DFT results

When a neutral Te vacancy defect (Vac_Te) in tetragonal Y2O2Te (#139) (25-atom cell, μ_i = μ_i(pure element)) is calculated with r²SCAN+D3(BJ)-ATM, the ΔE_f is 4.10 eV.

When orthorhombic SrRh2B2 (#70) is calculated with DFT-HSE06, the density of electronic states g(E) within roughly 0.2 eV on either side of the Fermi level is 0.118 states/eV per atom.

We ran DFT-PBEsol on the tetragonal Sr4PbS5 (110) surface (#87) (d_slab = 20.0 Å) and found that its IP is 3.97 eV.

When Mg substituting for In in Y2Sc3InN6 (Pmmm) (1 in 4) is calculated with BLYP, the computed largest gap near E_F is 0.567 eV and the computed occupied-unoccupied gap is 0.000 eV.

We ran DFT-r2SCAN on Cd substituting for Ag (next to 9 Ag and 3 Co) in CoAg (P-6m2) (1 in 27) (remark: doubtful: the cells may differ in a second way, such as a distortion that only some of them made, so their differences needn't come from the stated change) and found that its density of electronic states g(E) within roughly 0.4 eV on either side of the Fermi level is 0.594 states/eV per atom, its spin polarization near the Fermi level is -56.48 %, its total spin moment per cell is 51.96 Bohr magnetons and its largest single-site spin moment (m_max) is 2.117 Bohr magnetons.

When BiSbAs2 (Pm) is calculated with DFT-HSE06, the computed bandgap energy is 0.00 eV.

When V2ZrCrN4 (Pmmm) is calculated with DFT-PBEsol (remark: doubtful), the magnetic moment is 0.05 Bohr magnetons per atom.

When a neutral Sc vacancy defect (Vac_Sc) (next to 6 Hf and 6 Sc) in trigonal Sc7Hf2 (#162) (27 atoms per supercell) is calculated with rev-vdW-DF2, the density of electronic states g(E) within roughly 0.4 eV on either side of the Fermi level is 1.628 states/eV per atom.